DFT results

Task: estimate the GGA-PBEsol result for Se incorporated on the P sublattice in a sheet of BrPZn₂ (with 11.1% selenium).
Answer: z_max − z_min of the atomic positions 3.638 Å, average distance from the impurity site to the 4 nearest atoms 2.449 Å and relative change in area per atom 1.327 %

Q: What does GGA-PBE give for substitutional B in a sheet of C (with 3.12% boron)?
A: The z_max − z_min of the atomic positions is 0.000 Å, the average distance from the impurity site to the 3 nearest atoms is 1.495 Å and the relative change in area per atom is 1.072 %.

Task: estimate the GGA-PBEsol result for Pb incorporated on the In sublattice in a sheet of InTe (with 12.5% lead).
Answer: z_max − z_min of the atomic positions 5.703 Å, average distance from the impurity site to the 4 nearest atoms 2.981 Å and relative change in area per atom 1.377 %

Task: estimate the PBE+D3(BJ) result for a sheet of ZrV2O6H2 (P-3m1) (2 layers).
Answer: z_max − z_min of the atomic positions 12.22 Å and average spacing between neighboring layers 5.666 Å

Q: What does GGA-PBEsol give for Pb incorporated on the Sc sublattice in a sheet of S₃SbSc (with 14.3% lead)?
A: The z_max − z_min of the atomic positions is 6.230 Å, the average distance from the impurity site to the 6 nearest atoms is 2.836 Å and the relative change in area per atom is 1.545 %.

Task: estimate the GGA-PBEsol result for a neutral Se-on-S antisite (next to 1 Nb and 2 W) in a sheet of NbWS2Se2 (36-atom cell).
Answer: z_max − z_min of the atomic positions 3.401 Å, average outward relaxation of the first-neighbor shell around the defect 0.018 Å and largest displacement magnitude among host-lattice atoms 0.062 Å

Task: estimate the GGA-PBEsol result for P incorporated on the Se sublattice (site 3 of 3) in a sheet of MoS₃Se₃W₂ (with 11.1% phosphorus).
Answer: z_max − z_min of the atomic positions 3.474 Å, average distance from the impurity site to the 3 nearest atoms 2.408 Å and relative change in area per atom -0.052 %

Q: What does r²SCAN give for neutral Te on the Sb site in a sheet of SbScSeTe₂ (supercell of 35 atoms)?
A: The z_max − z_min of the atomic positions is 7.248 Å, the average outward relaxation of the first-neighbor shell around the defect is 0.191 Å and the largest displacement magnitude among host-lattice atoms is 0.590 Å.

Task: estimate the GGA-PBEsol result for As substituting for Se in a sheet of NbSe2 (12.5% As).
Answer: z_max − z_min of the atomic positions 3.380 Å, average distance from the impurity site to the 3 nearest atoms 2.541 Å and relative change in area per atom -0.140 %

Task: estimate the GGA-PBEsol result for a neutral La monovacancy in a sheet of LaTe₃ (supercell of 32 atoms).
Answer: z_max − z_min of the atomic positions 7.850 Å, average outward relaxation of the first-neighbor shell around the defect -0.107 Å and largest displacement magnitude among host-lattice atoms 0.643 Å

Q: What does GGA-PBEsol give for a neutral Mg monovacancy in a sheet of I₂Mg (supercell of 36 atoms)?
A: The z_max − z_min of the atomic positions is 3.388 Å, the average outward relaxation of the first-neighbor shell around the defect is 0.051 Å and the largest displacement magnitude among host-lattice atoms is 0.079 Å.

Task: estimate the rVV10 result for a sheet of orthorhombic AuHO₂ (Pmn2₁) (thickness of 2 layers).
Answer: z_max − z_min of the atomic positions 4.585 Å and average spacing between neighboring layers 3.374 Å

Task: estimate the GGA-PBE result for a neutral Se vacancy (4-fold site) in a sheet of Bi2OSe2 (20-atom cell).
Answer: z_max − z_min of the atomic positions 12.50 Å, average outward relaxation of the first-neighbor shell around the defect 0.011 Å and largest displacement magnitude among host-lattice atoms 0.805 Å

Q: What does GGA-PBEsol give for Hg substituting for Ga in a sheet of GaSe (under -1% of biaxial strain in its plane, 12.5% Hg)?
A: The z_max − z_min of the atomic positions is 5.052 Å, the average distance from the impurity site to the 4 nearest atoms is 2.632 Å and the relative change in area per atom is 0.000 %.

Task: estimate the GGA-PBE result for a neutral Ga monovacancy in a sheet of ordered In₀.₅Ga₀.₅S (supercell of 36 atoms).
Answer: z_max − z_min of the atomic positions 5.057 Å, average outward relaxation of the first-neighbor shell around the defect -0.557 Å and largest displacement magnitude among host-lattice atoms 1.319 Å

Q: What does GGA-PBEsol give for Br incorporated on the Se sublattice in a sheet of S₃SeTaW (with 16.7% bromine)?
A: The z_max − z_min of the atomic positions is 3.337 Å, the average distance from the impurity site to the 3 nearest atoms is 2.626 Å and the relative change in area per atom is -0.100 %.

Q: What does GGA-PBEsol give for a neutral Se monovacancy in a sheet of S₅SeSn₂Ta (supercell of 36 atoms)?
A: The z_max − z_min of the atomic positions is 3.362 Å, the average outward relaxation of the first-neighbor shell around the defect is 0.204 Å and the largest displacement magnitude among host-lattice atoms is 0.403 Å.

Q: What does GGA-PBE give for neutral Pt on the Se site in a sheet of PtSe₂ (supercell of 36 atoms)?
A: The z_max − z_min of the atomic positions is 2.693 Å, the average outward relaxation of the first-neighbor shell around the defect is 0.007 Å and the largest displacement magnitude among host-lattice atoms is 0.031 Å.

Task: estimate the r²SCAN result for a neutral Al monovacancy in a sheet of Al₂H₈Mg (supercell of 44 atoms).
Answer: z_max − z_min of the atomic positions 6.479 Å, average outward relaxation of the first-neighbor shell around the defect -0.488 Å and largest displacement magnitude among host-lattice atoms 0.754 Å

Q: What does GGA-PBE give for S incorporated on the P sublattice (site 2 of 5) in a sheet of AsGe₅P₅Si (with 6.67% sulfur)?
A: The z_max − z_min of the atomic positions is 5.050 Å, the average distance from the impurity site to the 3 nearest atoms is 2.345 Å and the relative change in area per atom is 0.521 %.

Task: estimate the GGA-PBEsol result for a neutral Te monovacancy (next to 1 Hf and 2 Pt) in a sheet of HfPtSe₂Te₂ (supercell of 36 atoms).
Answer: z_max − z_min of the atomic positions 3.670 Å, average outward relaxation of the first-neighbor shell around the defect -0.077 Å and largest displacement magnitude among host-lattice atoms 0.648 Å

Task: estimate the GGA-PBE result for Te incorporated on the Br sublattice in a sheet of BrGe₂P (with 12.5% tellurium).
Answer: z_max − z_min of the atomic positions 8.732 Å, average distance from the impurity site to the 2 nearest atoms 2.668 Å and relative change in area per atom 1.374 %

Task: estimate the DFT-LDA result for a (100) film of ordered Hg₀.₅Zn₀.₅F₂ (thickness ≈ 10 Å, indexed as {110} in the underlying tetragonal cell, H substituted for the outermost F).
Answer: z_max − z_min of the atomic positions 8.929 Å and shortest interatomic distance between a substituted site and the remainder of the film 1.803 Å

Q: What does GGA-PBE give for a neutral S monovacancy in a sheet of S₂Ta (36-atom simulation cell, biaxially strained in-plane by +4%)?
A: The z_max − z_min of the atomic positions is 3.128 Å, the average outward relaxation of the first-neighbor shell around the defect is 0.364 Å and the largest displacement magnitude among host-lattice atoms is 1.469 Å.